| crystal | space group | case | functional | remark | result |
|---|---|---|---|---|---|
| IrSn2 | Fm-3m | Zr substituting for Ir, 1 in 8 | r²SCAN | - | lattice constant a 6.429 Å; mean distance from the doped site to its 8 nearest neighbours 2.946 Å; change in volume per atom 2.889 % |
| BaSr2Fe3O9 | P-3m1 | - | r2SCAN+rVV10 | - | net magnetic moment 0.79 μB/atom |
| tetragonal palladium silicide (Pd2Si) | P4/nmm, no. 129 | (100)-oriented surface, slab thickness = 5.6 Å | SevenNet-l3i5 (machine-learned potential) | - | surface energy 1.06 J/m2 |
| MgLa2CBi | P4/mmm | neutral B interstitial, 40-atom cell, from the pure elements | r2SCAN+D3(BJ) | doubtful: it includes the strain energy of another functional's geometry | formation energy 2.21 eV |
| cubic ordered Mg0.75Cd0.25Se | P-43m, no. 215 | copper substitutional on cadmium, 1/8 substitution | GGA-PBEsol | - | calculated widest gap near the Fermi level 1.651 eV; calculated gap between filled and empty levels 0.000 eV |
| Cs3Rb3Bi2 | P3m1 | (11-20) surface, 6.4 Å film | GGA-PBEsol | - | surface energy 0.13 J/m2 |
| Sn3Pt2S10 | C2/m | sheet, 1 layer | r2SCAN+D3(BJ) | - | cleavage energy 0.31 J/m2 |
| cubic Rb2RuI6 (111) surface | Fm-3m, no. 225 | slab thickness = 19.1 Å | HISS | - | ionization energy 6.32 eV |
| SrCuBiSe3 | P21/m | (010) surface, 8.2 Å film | GGA-PBEsol | - | electron affinity 3.55 eV |
| YbCu2Si2 | - | (100) film, about 8 Å thick | SOGGA | 4f levels left out | calculated band gap 0.00 eV |
| trigonal BaMgAu2Zn2 | P-3m1, no. 164 | - | GGA-PBEsol | - | elastic constant C33 81.71 GPa; elastic constant C44 15.96 GPa; Poisson's ratio (Hill average) 0.332; longitudinal speed of sound in a polycrystal 3.308 km/s; transverse speed of sound in a polycrystal 1.660 km/s; elastic Debye temperature 198.2 K |
| tetragonal ordered AlAs0.2Sb0.8 | I-4, no. 82 | neutral aluminum vacancy defect (next to 4 Sb), supercell size: 40 atoms | HSE12 | doubtful | calculated widest gap near the Fermi level 1.025 eV; net spin moment of the cell 3 μB; largest spin moment on one atom 0.349 μB |
| trigonal Cd2HgSeTe2 | P3m1, no. 156 | - | r²SCAN | - | lattice constant a 4.544 Å; lattice constant c 22.24 Å |
| trigonal CsK2At3 (10-10) surface | P-3m1, no. 164 | slab thickness = 18.1 Å | SCAN+rVV10 | - | ionization energy 4.68 eV |
| rhombohedral Cd2HfTiO6 | R3, no. 146 | - | HLE17 | doubtful | mean electron effective mass 4.77 m_e |
| PbHgS2 | P3m1 | - | PET-MAD-S 1.6 (machine-learned potential) | - | volume 26.9 Å³/atom |
| monoclinic Ba2ScP2 | C2/c, no. 15 | neutral barium vacancy defect, vs. pure elements, 30 atoms/cell | GGA-PBEsol | - | formation energy 1.47 eV |
| tetragonal La4PS3 | I4/mmm, no. 139 | - | LDA | - | density of states within about 0.4 eV of the Fermi level 0.421 states/eV per atom |
| orthorhombic Pt5PdZn2 | Pbam, no. 55 | - | HSE06 | - | density of states within about 0.4 eV of the Fermi level 0.645 states/eV per atom |
| T2-Ta5B2Si | - | neutral tantalum vacancy defect (4-fold site), supercell size: 32 atoms | rev-vdW-DF2 | - | density of states within about 0.4 eV of the Fermi level 0.317 states/eV per atom |
| monoclinic Co2Ni2Ge3Si5 | Cm, no. 8 | iron substitutional on cobalt (next to 4 Ge and 4 Si), dopant: Fe, 16.7% | HSE06 | - | density of states within about 0.4 eV of the Fermi level 0.192 states/eV per atom |
| Ti4ZnN3 | P63/mmc | - | r2SCAN+SOC | - | density of states within about 0.4 eV of the Fermi level 0.450 states/eV per atom |
| tetragonal TiPd2Zn | I4/mmm, no. 139 | niobium substitutional on titanium, 1/8 substitution | r2SCAN+rVV10 | doubtful: the average over energy may be far from the value at the Fermi level itself, and can even change the other way | density of states within about 0.4 eV of the Fermi level 0.687 states/eV per atom |
| trigonal HgSnSe (11-20) surface | P3m1, no. 156 | slab thickness = 10.3 Å | GGA-PBEsol | - | surface energy 0.27 J/m2 |